| Formula | Theory | Remark | Γ_ex per path for step descent at 400 °C [s⁻¹] |
|---|---|---|---|
| single Al adatom at an A step (with a square microfacet) of Cu(111) | transition-state theory on r2SCAN+rVV10 | this method missed its lab check on barriers; the prefactor is assumed, and may be tenfold off; only a scale, as the barrier is under 3 kT | 2.1e+11 |
| a single Rh adatom at a B step (with a triangular microfacet), with Sn in every second site of its edge, of Rh(111) | transition-state theory on r2SCAN+rVV10 with PBEsol's prefactor | this method missed its lab check on barriers; the adatom is metastable, as it's lower once it enters or rearranges the surface; the slab's magnetism may be an artefact; the added element's arrangement is assumed; the prefactor is assumed, and may be tenfold off; only a scale, as the barrier is under 3 kT | 1.6e+11 |